First-principles data

## Mg7Ti in P-6m2, hexagonal, +1.5% biaxial strain in the (0001) plane
SevenNet-l3i5 (machine-learned potential) results
strain energy per atom: 2.421 meV per atom
mean in-plane stress σ_∥ (positive = tensile): 1.153 GPa

## ordered W0.75Mo0.25Se1.5Te0.5 in Pm, monoclinic, -0.8% biaxial strain in the (001) plane
SevenNet-l3i5+D3(BJ) (machine-learned potential) results
strain energy per atom: 1.561 meV per atom
mean in-plane stress σ_∥ (positive = tensile): -1.486 GPa

## Fe2Co3PtNi6 in Pm, +2% biaxial strain in the (010) plane, other dimensions held
SevenNet-0 (machine-learned potential) results
strain energy per atom: 11.78 meV per atom
mean in-plane stress σ_∥ (positive = tensile): 7.934 GPa

## SnGe5Se6 in Pm, monoclinic, +0.5% biaxial strain in the (001) plane
PBEsol results
strain energy per atom: 0.480 meV per atom
mean in-plane stress σ_∥ (positive = tensile): 0.652 GPa

## KLaTi2O6 in P4/mmm, -2.4% biaxial strain in the (001) plane, other dimensions held
PET-OMat-S (machine-learned potential) results
strain energy per atom: 18.51 meV per atom
mean in-plane stress σ_∥ (positive = tensile): -10.79 GPa

## Fe2Pt3PdNi2 in Pmm2, orthorhombic, -2.4% uniaxial strain along [001], other dimensions held
PBEsol results
remark: doubtful
strain energy per atom: 7.986 meV per atom

## InSnTe2 in P4/mmm, tetragonal, +0.5% biaxial strain in the (001) plane
MACE-MPA-0 (machine-learned potential) results
strain energy per atom: 0.411 meV per atom
mean in-plane stress σ_∥ (positive = tensile): 0.406 GPa

## ScInAl2O6 in R3, rhombohedral, -1% biaxial strain in the (11-20) plane
MACE-MPA-0 (machine-learned potential) results
strain energy per atom: 1.966 meV per atom
mean in-plane stress σ_∥ (positive = tensile): -3.101 GPa

## EuYRu4Al6 in P6/mmm, +0.75% shear strain between [1-100] and [0001]
PET-OMat-S (machine-learned potential) results
strain energy per atom: 0.191 meV per atom
shearing stress (τ): 0.466 GPa

## In2Ga2P3Sb in Amm2, +3% biaxial strain in the (010) plane
PBEsol results
strain energy per atom: 16.83 meV per atom
mean in-plane stress σ_∥ (positive = tensile): 3.585 GPa

## GeBi4Te7 in P-3m1, +3% biaxial strain in the (0001) plane, other dimensions held
rev-vdW-DF2 results
strain energy per atom: 15.30 meV per atom
mean in-plane stress σ_∥ (positive = tensile): 2.299 GPa

## ordered Si0.5Ge0.5 in Pmma, orthorhombic, +1.2% biaxial strain in the (100) plane
GFN1-xTB (tight binding) results
strain energy per atom: 3.076 meV per atom
mean in-plane stress σ_∥ (positive = tensile): 1.752 GPa

## ordered NbAs0.25P0.75 in C2, monoclinic, +2.25% biaxial strain in the (010) plane
PET-MAD-S 1.6 (machine-learned potential) results
strain energy per atom: 15.44 meV per atom
mean in-plane stress σ_∥ (positive = tensile): 6.668 GPa

## SiO2 in P6222, +0.75% biaxial strain in the (10-10) plane
Tersoff (force field) results
strain energy per atom: 0.757 meV per atom
mean in-plane stress σ_∥ (positive = tensile): 1.133 GPa

## MgCdZnO3 in P3m1, -2% biaxial strain in the (11-20) plane
LDA results
strain energy per atom: 7.939 meV per atom
mean in-plane stress σ_∥ (positive = tensile): -6.117 GPa

## rocksalt zinc(II) oxide in Fm-3m, cubic, +0.5% biaxial strain in the (001) plane
WC results
remark: doubtful: it includes the strain energy of another functional's geometry
strain energy per atom: 0.599 meV per atom

## Ag2Li4BiSb in P4/nmm, tetragonal, +1% uniaxial strain along [100], other dimensions held
PET-OMat-S (machine-learned potential) results
strain energy per atom: 0.389 meV per atom
applied uniaxial stress (σ > 0 for tension): 0.650 GPa

## SrAuBi in P63/mmc, hexagonal, +0.5% biaxial strain in the (10-10) plane
SevenNet-l3i5 (machine-learned potential) results
strain energy per atom: 0.206 meV per atom
mean in-plane stress σ_∥ (positive = tensile): 0.210 GPa

## ordered In0.5Ga0.5N in Cm, monoclinic, +2.4% biaxial strain in the (010) plane, other dimensions held
PET-OMAD-S (machine-learned potential) results
strain energy per atom: 16.43 meV per atom
mean in-plane stress σ_∥ (positive = tensile): 7.819 GPa

## ScInYN3 in P-3m1, trigonal, +1.5% biaxial strain in the (0001) plane
MACE-MPA-0+D3(BJ) (machine-learned potential) results
strain energy per atom: 7.017 meV per atom
mean in-plane stress σ_∥ (positive = tensile): 5.699 GPa

## Mg2LaTaO6 in R-3, rhombohedral, +2% biaxial strain in the (0001) plane, other dimensions held
PBEsol results
strain energy per atom: 11.18 meV per atom
mean in-plane stress σ_∥ (positive = tensile): 7.050 GPa

## CuNbO3 in R-3c, rhombohedral, -1.2% uniaxial strain along [1-100]
PET-OMat-S (machine-learned potential) results
strain energy per atom: 0.747 meV per atom
applied uniaxial stress (σ > 0 for tension): -1.780 GPa

## PdHg2Zn in Pmm2, orthorhombic, +3% biaxial strain in the (001) plane
PBE results
remark: doubtful
strain energy per atom: 5.094 meV per atom

## Na2HCl in R-3m, rhombohedral, -0.5% biaxial strain in the (10-10) plane
PET-OMat-S+D3(BJ) (machine-learned potential) results
strain energy per atom: 0.141 meV per atom
mean in-plane stress σ_∥ (positive = tensile): -0.259 GPa

## W2MoS4Se2, sheet, +4% biaxial strain in its plane
Stillinger-Weber (force field) results
strain energy per atom: 38.46 meV per atom
mean normal membrane stress (tension positive): 4.795 N/m

## ordered Sn0.5Ge0.5Se in Pmn21, orthorhombic, +1.2% biaxial strain in the (010) plane
rev-vdW-DF2 results
strain energy per atom: 1.672 meV per atom
mean in-plane stress σ_∥ (positive = tensile): 0.930 GPa

## ZrPtS2Se2 in C2/m, monoclinic, -0.5% biaxial strain in the (100) plane
LDA results
strain energy per atom: 0.395 meV per atom
mean in-plane stress σ_∥ (positive = tensile): -0.626 GPa

## magnesium metagermanate ilmenite, +0.75% uniaxial strain along [11-20]
PET-MAD-S 1.6 (machine-learned potential) results
strain energy per atom: 0.506 meV per atom
applied uniaxial stress (σ > 0 for tension): 2.258 GPa

## ordered InSb0.5As0.5 in P-4m2, tetragonal, +3% biaxial strain in the (001) plane, other dimensions held
PBEsol results
strain energy per atom: 15.74 meV per atom
mean in-plane stress σ_∥ (positive = tensile): 2.823 GPa

## ordered LiTa0.5Nb0.5O3 in C2, monoclinic, -4.5% biaxial strain in the (001) plane
MACE-MPA-0 (machine-learned potential) results
strain energy per atom: 38.95 meV per atom
mean in-plane stress σ_∥ (positive = tensile): -11.89 GPa

## strontium magnesium niobate (Sr3MgNb2O9) in P-3m1, trigonal, -0.5% uniaxial strain along [11-20]
RPBE results
remark: doubtful: it includes the strain energy of another functional's geometry
strain energy per atom: 1.472 meV per atom

## ordered Mg0.5Zn0.5Se in P3m1, trigonal, +1.5% uniaxial strain along [0001]
PBE results
strain energy per atom: 0.990 meV per atom
applied uniaxial stress (σ > 0 for tension): 1.012 GPa